DFT results

## SiHOC(CH3)(CHC(CH3)(O))* → acac* + SiH* on Co/Si-terminated CoSi2(110), acac: acetylacetonate
harmonic transition-state theory on rev-vdW-DF2 results
remark: this method missed its lab check on barriers; the surface itself rearranges; only an estimate, as no saddle converged
200 °C forward rate constant, log10(k/s⁻¹): 8.5
300 °C forward rate constant, log10(k/s⁻¹): 9.3
400 °C forward rate constant, log10(k/s⁻¹): 9.8
log10 of the reverse reaction rate per site in s⁻¹ at unit coverages and 300 °C: 6.8

## In-Ga-Zn oxide (amorphous, 2:3:1 metal atomic ratio), hydroxyl's O at an O vacancy holding two H (charge +2)
DFT (r2SCAN) results
remark: such values missed their lab check; a learned potential made the glass; some sites include a lasting rearrangement of the glass
unsigned ¹⁷O QCC (C_Q), avg. of 8 sites: 5.97 MHz
¹⁷O C_Q magnitude (min of 8 sites): 4.87 MHz
¹⁷O NMR quadrupolar coupling magnitude abs(C_Q), highest of 8 sites: 7.32 MHz
¹⁷O NQCC (C_Q) magnitude scatter (1σ, N = 8 sites): 0.77 MHz

## Mo2C in Pbcn, interstitial Zn
optB86b-vdW on r2SCAN geometries results
remark: not checked against measurements
dissolution energy of Zn, referenced to bulk Zn: 4.27 eV

## pristine (10-10) surface of wurtzite ZnO, ordered monolayer of the phosphonic acid C2H7O3P (R-PO(OH)2 → RPO3H* + H*, R = ethyl, H* on a surface anion), 2.98 molecules/nm², 1 per cell
BEEF-vdW on rev-vdW-DF2 geometries results
remark: this kind of calculation missed its lab check; such changes were mostly too negative
ΔWF upon coating (vacuum-level offset, band bending not included): -0.47 eV

## amorphous indium zinc oxide with an atomic In:Zn ratio of 1:5, In atom (bonded to 6 O at 2.08 to 2.36 Å), undefected host, quenched structure no. 5
DFT (r2SCAN) results
remark: such values missed their lab check, which had only other elements; a learned potential made the glass
¹¹⁵In C_Q: 189 MHz
electric field gradient asymmetry parameter: 0.16

## the reactant complex of the gas-phase ligand exchange Zr(N(CH3)2)4 + Zn(C2H5)2 → Zr(N(CH3)2)3(C2H5) + Zn(N(CH3)2)(C2H5), singlet
ωB97M-V//ωB97X-D3(BJ) results
remark: not checked against measurements
enthalpy relative to the separated reactants at 298 K: -43.3 kJ/mol

## ZnGaInO4 in #10, tin-lithium pair (Sn_{Ga}–Li_{Zn}), Ga and Zn ordered in rows, charge +1, spin 1/2, about C1 symmetry, nucleus: Zn with 4 O at 1.92 to 1.97 Å, 2.57 Å from the atom with the most spin
PBEsol on HSE06 geometries results
remark: the isotropic part lacks core polarization
⁶⁷Zn isotropic hyperfine interaction A_iso: -9.29 MHz
⁶⁷Zn anisotropic hyperfine constant b (A∥ = a + 2b): 2.96 MHz

## bare AlN(10-10) surface, ordered monolayer of the amine C6H7N (R-NH2 → RNH2*, R = phenyl), 2.59 molecules/nm², 2 per cell
rev-vdW-DF2 results
remark: protons moved, so the layer isn't quite the equation's product
avg. no. of bonds to substrate: 2 per molecule
mean molecule–substrate nitrogen–aluminum bond distance: 1.92 Å
mean molecule–substrate carbon–aluminum bond distance: 2.31 Å

## hydroxylated monoclinic HfO2(-111), with 2.3 terminal OH and 2.3 bridging OH per nm², Zn atom (bonded to 2 O of the surface) of the adsorbed product of the step O-H* + O-ZnEt* → (O)2Zn* + C2H6 (earlier: ZnEt2 binds at O-H and loses Et as C2H6), coverage 0.76 per nm²
HSE06 ΔSCF on r2SCAN+rVV10 geometries results
remark: its lab check passed, but had no case like this; its calibration, in a metal, may not carry over; the product may have lower forms
Zn 2p3/2 core-level binding energy (CLBE, from the surface's pre-adsorption vacuum level, aligned to one measured peak): 1028.10 eV

## amorphous indium zinc oxide with an atomic In:Zn ratio of 1:2, Zn atom (bonded to 4 O; 3.50 Å from the defect) at an O vacancy (charge +2; the missing O was bonded to 2 In and 2 Zn; nearest metals Zn at 2.2 Å, Zn at 2.7 Å, In at 2.8 Å, In at 3.0 Å and Zn at 3.1 Å)
DFT (r2SCAN) results
remark: not checked against measurements; a learned potential made the glass; without the cell's charged background, about 0.2 eV higher per unit of positive charge; with the core hole its sign may differ
initial-state ΔBE(Zn 1s) vs. the Zn mean in the defect-free film: 0.16 eV
defect-induced initial-state shift in the Zn 1s binding energy of the same atom: 0.17 eV

## In-Ga-Zn oxide (amorphous, 2:1:3 metal atomic ratio), In atom (neighbours O at 2.10, 2.16, 2.16, 2.45 and 2.47 Å; H at 1.83 Å; nearest metal Zn at 3.03 Å; 1.83 Å from the defect) at an O vacancy holding two H (charge 0; as two H on metals; the missing O was bonded to 4 In; nearest metals In at 2.2 Å, In at 2.3 Å, In at 2.4 Å, In at 2.8 Å and Zn at 3.0 Å)
LAK ΔSCF on r2SCAN geometries results
remark: not checked against measurements; a learned potential made the glass
In 3d BE shift vs. mean In BE of the defect-free film: -0.11 eV

## V2N in #162, vacancy-mediated cadmium diffusion, V-site substitutional–vacancy pair, vacancy also on the V site
optB86b-vdW on r2SCAN geometries results
remark: the same calculation in r2SCAN missed its lab check
activation energy of diffusion at a fixed vacancy concentration: 2.25 eV

## ordered Hf0.5Zr0.5O2 in #7, nitrogen-nitrogen pair (N_{O}–N_{O}), polar orthorhombic phase, Hf and Zr in alternate (001) planes, charge +1, spin 1/2, on the O site with 1 Hf and 2 Zr at a mean 2.11 Å and the O site with 1 Hf and 2 Zr at a mean 2.11 Å, about C1 symmetry, nucleus: Zr with 6 O at 2.11 to 2.34 Å and 1 N at 2.19 Å, 3.03 Å from the atom with the most spin
PBEsol on HSE06 geometries results
CQ(⁹¹Zr): 22.8 MHz
Voronoi spin population of the atom: 0.044 electrons

## amorphous indium gallium oxide with an atomic In:Ga ratio of 2:1, In atom (bonded to 6 O; to 7 O without the defect; 2.50 Å from the defect) at interstitial H (charge -1; as a hydroxyl; nearest metals In at 2.4 Å, In at 2.5 Å, In at 2.5 Å, In at 2.6 Å and Ga at 3.0 Å)
DFT (r2SCAN) results
remark: such values missed their lab check, which had only other elements; a learned potential made the glass; metals trap two of the electrons, and in HSE06 such forms are almost never as stable as charge +1; includes a lasting rearrangement of the glass
¹¹⁵In C_Q: 163 MHz
electric field gradient asymmetry parameter: 0.70

## bixbyite In2O3 in Ia-3, Ge on In's site next to Si on In's site, charge +2, C1 symmetry, local vibrational mode: the 2nd highest of 5 found about its light atoms, mainly a stretch of O-Si
PBEsol at r2SCAN's lattice results
remark: its lab check passed, but had no case like this
ν_harm: 736 cm⁻¹

## CH3CH2I* → CH3CHI* + H* on Ru(0001) with 1.9 chd per nm², 1.59 nm² cell, chd: 1,3-cyclohexadiene
r2SCAN+rVV10//rev-vdW-DF2 results
remark: the same calculation in rev-vdW-DF2 missed its lab check on clean surfaces' barriers; any barrier to entering the layer is left out; only an estimate, as no saddle converged; further bonds break past the saddle; the top lies below the separated reactants or products
ETS − E(gas-phase reactant): -0.66 eV